Computed values

At the GGA-PBE level, F2 H1 K9 Te3 (P-3m1) (remark: doubtful: it includes the strain energy of another functional's geometry) shows an energy of mixing from K3TeF and K3TeH in the Pm-3m structure of -1.375 meV/atom.